GaTa5P2 (I4/mcm)
functional: r²SCAN
colour parameter L*: 79
CIELAB a*: -1
CIELAB b* (+ yellow, − blue): 5
chroma C*: 5